Simulation summary

- Nb [Im-3m], Ta on Nb's site: LAK + defect scattering theory (remark: spin-orbit coupling would change it) dρ_0/dc (c → 0) 0.221 μΩ cm per at.%
- an isolated pair of neutral Cu and Tc atoms, lowest electronic state found, relative to the separate atoms: scalar-relativistic r2SCAN (remark: not checked against measurements; r2SCAN's free Tc atom has a configuration that isn't the lowest in CCSD(T)) interaction potential at an internuclear distance of 1.5 Å 10.79 eV, interaction potential at an internuclear distance of 1.6 Å 6.014 eV, interaction potential at an internuclear distance of 1.8 Å 0.915 eV, interaction potential at an internuclear distance of 2 Å -1.105 eV, interaction potential at an internuclear distance of 2.2 Å -1.896 eV
- reaction Ir(EtCp)(cod)* → Ir(cyclo[C(CHCH3)CHCHCHCH])(cod)* + H* on Ir(111) precovered with 5.0 O per nm², 1.61 nm² cell, cod: 1,5-cyclooctadiene: r2SCAN+rVV10//rev-vdW-DF2 (remark: the same calculation in rev-vdW-DF2 missed its lab check on clean surfaces' barriers) activation energy from the adsorbed reactant 0.84 eV, transition-state destabilization relative to the clean surface, both energies referenced to the gas (positive = less stable) 0.21 eV
- gaseous Ba(hfac)2, hfac: hexafluoroacetylacetonato: PBE0-D3(BJ) μ 0.04 D, HOMO energy, E_HOMO -7.78 eV, calculated frontier orbital energy gap 5.00 eV, zero-point vibrational correction 347.6 kJ mol⁻¹, molar entropy under standard conditions of pressure, 298 K 757 J/(mol K), strongest IR band position (harmonic) 1708 cm^-1
- amorphous phase of InGaZnO4 (3 K/ps quench), In atom (bonded to 6 O; 2.44 Å from the defect) at an O vacancy holding two H (charge +2; as one H on metal and a hydroxyl; the missing O was bonded to 2 In and 1 Zn; nearest metals In at 2.1 Å, Zn at 2.1 Å, In at 2.2 Å, Ga at 2.9 Å and Zn at 3.4 Å): r2SCAN meta-GGA (remark: not checked against measurements; a learned potential made the glass; without the cell's charged background, about 0.2 eV higher per unit of positive charge; with the core hole its sign may differ) initial-state indium 1s core-electron binding energy minus its mean value in the film without defects 0.04 eV, initial-state indium 1s core-electron binding energy minus that of the same atom without the defect 0.40 eV
- H-covered Si(111), reaction GaCl3(g) + H* → GaCl2* + HCl(g) (exchange with a surface group; the two bonds swap partners) at a surface Si atom, 1.15 nm² cell: transition-state theory on RPBE//r2SCAN+rVV10 (remark: not checked against measurements) log10(rate/s⁻¹) per free site from the gas at 1 Torr, 400 °C -9.9, log10(rate/s⁻¹) per free site from the gas at 1 Torr, 600 °C -7.0, log10(rate/s⁻¹) per free site from the gas at 1 Torr, 800 °C -5.2, log10(rate/s⁻¹) per free site from the gas at 1 Torr, 1000 °C -3.9
- cubic Mo [No. 229], cleavage fracture on (310) planes, cut between atomic planes 1.00 Å apart: RPBE on rescaled r2SCAN geometries (remark: not checked against measurements; may be of another magnetic state) ideal work of separation to form two surfaces relaxed with (1×1) periodicity 5.87 J m-2, rigid decohesion energy (sum over both surfaces, no relaxation) 6.47 J m-2, maximum traction under rigid separation (estimated at the r2SCAN peak-traction opening) 36.2 GPa
- Ti-doped wurtzite GaN with Ti on 12.5% of cation sites and charge-compensating vacancies on 4.17% of cation sites, stress-free, one quasi-random Ga40Ti6N48 cell, uniform polarization reversal through the layered hexagonal structure: r2SCAN+rVV10 mean distance moved by the anions relative to the cations 1.256 Å, average dynamical charge per anion along the switching path -2.99 e